Computed values

formula & symmetry & theory & remark & result \\
\hline
AgBiP2O7 & P2_1/c, #14 & r²SCAN shifted to the HSE06 gap + spin-orbit coupling & - & refractive index extrapolated to infinite wavelength 1.85; high-frequency dielectric constant ε∞ 3.42; n(589 nm) 1.89; double refraction at long wavelengths 0.022; Δn(589 nm) 0.024; constringence 33 \\
niobium telluride Nb3Te5 & P1, #1 & r²SCAN+rVV10 & - & average Bader volume of Nb 16.2 Å^3; average Bader volume of Te 31.1 Å^3 \\
triclinic NiV2O6 & - & r²SCAN+U & - & second-order elastic constant C44 67.7 GPa; second-order elastic constant C55 68.3 GPa; second-order elastic constant C66 53.9 GPa; second-order elastic constant C14 4.3 GPa; second-order elastic constant C15 -2.5 GPa; second-order elastic constant C16 -3.5 GPa \\
intermetallic BaMg2Bi2 & I4/mmm, #139 & hybrid DFT (HSE06) & - & calculated band gap 0.6 eV \\
intermetallic LaPd3Bi3 & P6_3/m, #176 & r²SCAN+rVV10 & - & DOS at EF 0.64 per eV per atom \\
ordered TiI1.5Cl0.5 & Pmn2_1, #31 & r²SCAN+U+rVV10 shifted to the HSE06 gap & - & real part of the refractive index for E ∥ a at 589 nm 2.20; refractive index at 589 nm for light polarized along b 2.22; refractive index nc at 589 nm 2.09 \\
cesium strontium mercury fluoride Cs2SrHgF6 & Fm-3m, #225 & DFT (r2SCAN) & - & average Bader volume of Cs 35.3 Å^3; average Bader volume of Sr 16.3 Å^3; average Bader volume of Hg 17.7 Å^3; average Bader volume of F 16.6 Å^3 \\
KSmP2S7 & P2_1/c, #14 & hybrid DFT (HSE06) & 4f levels left out & calculated band gap 3.8 eV \\
CuHPO3·2H2O & P2_1/c, #14 & hybrid DFT (HSE06) & - & calculated band gap 4.4 eV \\
cesium manganese scandium selenide CsMnScSe3 & Cmcm, #63 & r²SCAN+rVV10 & - & electron effective mass 1.40 mₑ \\
sodium thallium indium fluoride NaTl2InF6 & Fm-3m, #225 & DFT (r2SCAN) & - & mean atoms-in-molecules (AIM) charge on Na 0.90 e; mean atoms-in-molecules (AIM) charge on Tl 0.89 e; mean atoms-in-molecules (AIM) charge on In 2.17 e; mean atoms-in-molecules (AIM) charge on F -0.81 e \\
intermetallic TaCoRuSn & F-43m, #216 & hybrid DFT (HSE06) & - & calculated Eg^dir 1.80 eV \\
Hf3Te2 & I4/mmm & r²SCAN+rVV10 & - & second-order elastic constant C11 156 GPa; second-order elastic constant C12 85.6 GPa; second-order elastic constant C13 17.4 GPa; second-order elastic constant C33 53.5 GPa; second-order elastic constant C44 22.6 GPa; second-order elastic constant C66 98.0 GPa \\
intermetallic CaPd5Ga2 & Immm, #71 & DFT (r2SCAN) & - & Pd 4d orbital occupancy per atom 9.4; EF-referenced center of mass of the occupied Pd 4d partial DOS -2.97 eV; Ga 4s orbital occupancy per atom 1.3; EF-referenced center of mass of the occupied Ga 4s partial DOS -6.70 eV; Ga 4p orbital occupancy per atom 2.1; EF-referenced center of mass of the occupied Ga 4p partial DOS -3.50 eV \\
intermetallic MgHf3In4 & Pmna, #53 & DFT (r2SCAN) & - & Hf 5d orbital occupancy per atom 3.2; EF-referenced center of mass of the occupied Hf 5d partial DOS -1.78 eV; In 5s orbital occupancy per atom 1.1; EF-referenced center of mass of the occupied In 5s partial DOS -6.14 eV; In 5p orbital occupancy per atom 2.4; EF-referenced center of mass of the occupied In 5p partial DOS -3.14 eV \\
intermetallic YRhPd2Ga4 & R-3m, #166 & DFT (r2SCAN) & - & average Bader volume of Y 16.8 Å^3; average Bader volume of Rh 16.7 Å^3; average Bader volume of Pd 19.6 Å^3; average Bader volume of Ga 15.5 Å^3 \\